Simulation summary

CsGaTe2 (space group No. 186) | r2SCANh | net magnetic moment: 0.00 μB per atom
Co19NiAl15 (space group No. 79) | r²SCAN (remark: the magnetic order is undecided) | net magnetic moment: 0.41 μB per atom
Ag4RuO5 (space group No. 13) | r²SCAN | net magnetic moment: 0.00 μB per atom
BaY2WTe6 (space group No. 164) | r²SCAN (remark: the magnetic order is undecided) | net magnetic moment: 0.19 μB per atom
Ag2TaSbO6 (space group No. 61) | r2SCAN+rVV10 | net magnetic moment: 0.00 μB per atom
U2Os3Si (space group P63/mmc) | r²SCAN (remark: the magnetic order is undecided) | net magnetic moment: 0.44 μB per atom
BaY2Mg2C3 (space group No. 99) | r²SCAN (remark: the magnetic order is undecided) | net magnetic moment: 0.03 μB per atom
LuPtIn (space group No. 189) | r²SCAN | net magnetic moment: 0.00 μB per atom
La2ScNiPt2C4 (space group No. 14) | r²SCAN | net magnetic moment: 0.00 μB per atom
ZnAl2TaS6 (space group No. 8) | r2SCAN+rVV10 | net magnetic moment: 0.01 μB per atom
Cu8Si (space group No. 216) | r²SCAN | net magnetic moment: 0.00 μB per atom
Ni2Ga2O5 (space group No. 8) | r2SCAN+U | net magnetic moment: 0.00 μB per atom
Cu3(AsO4)2 (space group No. 2) | r2SCAN+U | net magnetic moment: 0.00 μB per atom
YZn3GaBi4 (space group Pm) | r2SCAN+rVV10 | net magnetic moment: 0.00 μB per atom
Cr6Ru (space group No. 166) | r²SCAN | net magnetic moment: 0.00 μB per atom
Ba3SiO (space group No. 62) | r²SCAN | net magnetic moment: 0.00 μB per atom
SrCdAlF7 (space group No. 61) | r²SCAN | net magnetic moment: 0.00 μB per atom
Ti6VFe5N2 (space group No. 166) | r²SCAN | net magnetic moment: 0.45 μB per atom
Mg4SiN4 (space group No. 61) | r²SCAN | net magnetic moment: 0.00 μB per atom
Zr2Zn2Sn (space group No. 194) | r²SCAN | net magnetic moment: 0.00 μB per atom
GaTiN2 (space group P3m1) | r²SCAN | net magnetic moment: 0.25 μB per atom
CrSiTeO7 (space group P-1) | r2SCAN+rVV10 (remark: the magnetic order is undecided) | net magnetic moment: 0.20 μB per atom
AgGaSn2Bi4 (space group No. 8) | r2SCAN+rVV10 | net magnetic moment: 0.00 μB per atom
T2-MgAl2C2 (space group P-3m1) | r2SCAN+rVV10 | net magnetic moment: 0.00 μB per atom
TaSiAs (space group No. 129) | r²SCAN | net magnetic moment: 0.00 μB per atom
GaRuO4 (space group Cmmm) | r²SCAN | net magnetic moment: 0.00 μB per atom
Ag2InSbO6 (space group Pnma) | r2SCAN+rVV10 | net magnetic moment: 0.00 μB per atom
SrV3NSe4 (space group No. 59) | r²SCAN | net magnetic moment: 0.00 μB per atom
Cu3O2(BO3) (space group No. 14) | r²SCAN | net magnetic moment: 0.00 μB per atom
SrAuSnF7 (space group P1) | r²SCAN | net magnetic moment: 0.01 μB per atom
RuV2O7 (space group No. 205) | r2SCAN+rVV10 | net magnetic moment: 0.20 μB per atom
BBi (space group Cmme) | r2SCAN+rVV10 | net magnetic moment: 0.00 μB per atom